ωB97M-V/SMD//B3LYP-D4 run on breaking of the Si-O bond in a cluster model of SiO2, Si(OSiH3)(OH)2-OSiH3, by H3PO4 with H3O⁺ participation in the aqueous phase, 3 further explicit waters, etchant at 1 mol/L, its parts already together, associative path (remark: this method missed its lab check) finished: E_elec(PC) rel. to isolated reactants = -39.8 kJ mol⁻¹
ωB97M-V/SMD//B3LYP-D4 run on H3PO4-assisted hydrolysis of the Si-O bond in Si(OH)3-OB(OH)2 (a borosilicate glass cluster model) in aqueous solution, 3 further explicit waters, etchant at 1 mol/L, associative path (remark: this method missed its lab check) finished: E_elec(PC) rel. to isolated reactants = -46.6 kJ mol⁻¹
ωB97M-V/SMD//B3LYP-D4 run on the aqueous cleavage of the Si-Si bond of Si(SiH3)2(OH)-SiH3 (a cluster model of silicon) by OH⁻, 6 further explicit waters, etchant at 1 mol/L, associative path (remark: this method missed its lab check) finished: E_elec(PC) rel. to isolated reactants = -159.5 kJ mol⁻¹
ωB97M-V/SMD//B3LYP-D4 run on silicon–silicon bond cleavage of SiH3–SiH3 by F⁻ in water, modelling silicon, 1 further explicit water, etchant at 1 mol/L, associative path (remark: this method missed its lab check; with so few waters the separated reactants lie too high, so the etchant seems too reactive) finished: E_elec(PC) rel. to isolated reactants = -108.4 kJ mol⁻¹